DFT results

| Crystal | Space group | System | Functional | Result |
|---|---|---|---|---|
| As2 Au3 F18 | P21/c | - | HSE06 | calculated 1L band gap 2.77 eV |
| Al1 Mg1 O5 P1 | P21/c | (100) surface, terminated by Mg over O, from the bulk band edges | HSE06 | ionization potential 8.36 eV |